Simulation summary

HfAsH in P-6m2 by QSGW => least direct gap by QSGW 0.42 eV
SrCu₃Sn₄O₁₂ in Im3̄, no. 204 by r2SCAN+U+rVV10 => shear modulus 100 GPa, Young's modulus 257 GPa
GaAlAsP in R3m, no. 160 by r2SCAN+rVV10 => lattice thermal conductivity in its best direction at 300 K by the Boltzmann equation in r2SCAN 52.72 W/(m K)
AlTi₃N₂ in P6₃/mmc, no. 194, spin-orbit: if heavy by r²SCAN => resistivity at 300 K of a square wire 8 nm wide in r2SCAN, with any correction for spin-orbit coupling 78.8 μΩ cm